DFT results

1. Nb4AlC2As (P-6m2), (11-20) surface, 8.0 Å film: GGA-PBEsol γ$_{surf}$ 2.67 J/m^2
2. YbPt3 (Pm-3m), (111) surface, 4.7 Å film: r²SCAN γ$_{surf}$ 1.46 J/m^2
3. HgZn4Se2Te3 (R3m), (11-20) surface, 6.3 Å film: HISS (remark: doubtful: it includes the strain energy of another functional's geometry) γ$_{surf}$ 0.27 J/m^2
4. NbW$_{2}$Mo (F$\bar{4}$3m), (110)-oriented surface, film thickness 11.2 Å: GGA-PBEsol γ$_{surf}$ 3.26 J/m^2